Computed values

one aluminum atom on free-standing graphene with a six-atom hole (one ring) whose 6 rim atoms each carry one fluorine atom
functional: rev-vdW-DF2 on r2SCAN+rVV10 geometries
remark: not checked against measurements; a trap on the path costs more to leave
barrier to pass through the sheet from where it lands: 0.50 eV